{"compound": "MgCdTe2", "space_group": "P3m1", "method": "HSE06 + spin-orbit coupling", "relaxation-time-normalized electrical conductivity of the undoped crystal parallel to the a axis at 900 K [×10¹⁸ per Ω m s]": 0.0012, "intrinsic c-axis conductivity normalised by the relaxation time τ at 900 K [×10¹⁸ per Ω m s]": 0.00088}